compound & space group & system & functional & remark & result \\
\hline
PtRhAl2 & I-4m2 & on the lattice of PtNiAl2 & DFT-r2SCAN & - & resistivity–mean free path product in the basal plane 9.384 10⁻¹⁶ Ω m²; ρ$_0$ × λ (∥ c) 10.40 10⁻¹⁶ Ω m² \\
Ga$_2$NbTi & #123 & - & DFT-r2SCAN & - & resistivity–mean free path product in the basal plane 12.35 10⁻¹⁶ Ω m²; ρ$_0$ × λ (∥ c) 10.93 10⁻¹⁶ Ω m² \\
CuIrNb$_2$ & #123 & - & DFT-PBEsol & - & resistivity–mean free path product in the basal plane 5.740 10⁻¹⁶ Ω m²; ρ$_0$ × λ (∥ c) 9.891 10⁻¹⁶ Ω m²; isotropic Poisson ratio (VRH) 0.348; polycrystalline longitudinal sound velocity 5.082 km s⁻¹; speed of sound (shear waves, polycrystal) 2.456 km s⁻¹; θ$_D$ from the mean sound velocity 332.1 K \\
CuRh2 & P-3m1 & - & DFT-r2SCAN & - & resistivity–mean free path product in the basal plane 5.408 10⁻¹⁶ Ω m²; ρ$_0$ × λ (∥ c) 6.678 10⁻¹⁶ Ω m² \\
WRu2Pd & P4/mmm & - & DFT-r2SCAN & - & resistivity–mean free path product in the basal plane 8.873 10⁻¹⁶ Ω m²; ρ$_0$ × λ (∥ c) 11.74 10⁻¹⁶ Ω m² \\
TiZrNSe & #160 & - & DFT-r2SCAN & - & resistivity–mean free path product in the basal plane 12.38 10⁻¹⁶ Ω m²; ρ$_0$ × λ (∥ c) 13.01 10⁻¹⁶ Ω m² \\
SrAgNiZn & R3m & on the lattice of SrIrNiZn & DFT-PBEsol & - & resistivity–mean free path product in the basal plane 12.87 10⁻¹⁶ Ω m²; ρ$_0$ × λ (∥ c) 44.94 10⁻¹⁶ Ω m² \\
HfAgGa & P-6m2 & on the lattice of HfAgSi & DFT-PBEsol & - & resistivity–mean free path product in the basal plane 15.59 10⁻¹⁶ Ω m²; ρ$_0$ × λ (∥ c) 9.429 10⁻¹⁶ Ω m² \\
Cu3Si & I4/mmm & - & DFT-r2SCAN & - & resistivity–mean free path product in the basal plane 8.916 10⁻¹⁶ Ω m²; ρ$_0$ × λ (∥ c) 10.03 10⁻¹⁶ Ω m² \\
TiScY & #107 & cell parameters taken from YScZr & DFT-PBEsol & - & resistivity–mean free path product in the basal plane 10.34 10⁻¹⁶ Ω m²; ρ$_0$ × λ (∥ c) 21.88 10⁻¹⁶ Ω m² \\
Ta2SiC & R-3m & - & DFT-PBEsol & - & resistivity–mean free path product in the basal plane 6.817 10⁻¹⁶ Ω m²; ρ$_0$ × λ (∥ c) 8.492 10⁻¹⁶ Ω m² \\
CuLiH & #123 & - & optB88-vdW & - & resistivity–mean free path product in the basal plane 8.386 10⁻¹⁶ Ω m²; ρ$_0$ × λ (∥ c) 11.62 10⁻¹⁶ Ω m² \\
Sn$_2$Ir$_2$Zn & #164 & - & DFT-PBEsol & - & resistivity–mean free path product in the basal plane 9.875 10⁻¹⁶ Ω m²; ρ$_0$ × λ (∥ c) 21.15 10⁻¹⁶ Ω m²; isotropic Poisson ratio (VRH) 0.342; polycrystalline longitudinal sound velocity 4.277 km s⁻¹; speed of sound (shear waves, polycrystal) 2.093 km s⁻¹; θ$_D$ from the mean sound velocity 267.6 K \\
Zn$_3$Pd & #139 & - & DFT (LDA) & - & resistivity–mean free path product in the basal plane 8.822 10⁻¹⁶ Ω m²; ρ$_0$ × λ (∥ c) 15.27 10⁻¹⁶ Ω m² \\
NiAgSb$_2$ & #164 & - & r2SCAN+rVV10 & - & resistivity–mean free path product in the basal plane 11.45 10⁻¹⁶ Ω m²; ρ$_0$ × λ (∥ c) 21.76 10⁻¹⁶ Ω m² \\
SnCuNi$_2$ & #139 & - & DFT-r2SCAN & doubtful: two programs disagree under PBEsol & resistivity–mean free path product in the basal plane 7.985 10⁻¹⁶ Ω m² \\